According to r2SCAN+rVV10, AlMe2(OiPr) adsorbed on hydroxylated anatase TiO2(001), with 4.7 terminal OH per nm² (coverage 0.78 per nm², intact) (remark: the real surface's reconstruction is left out) has a shortest bond from adsorbate O to surface Ti of 2.03 Å, a shortest bond from adsorbate Al to surface O of 1.85 Å, a largest adsorption-induced change in Al-O bond length of 0.135 Å, a largest adsorption-induced change in C-O bond length of 0.032 Å and a largest adsorption-induced change in Al-C bond length of 0.023 Å.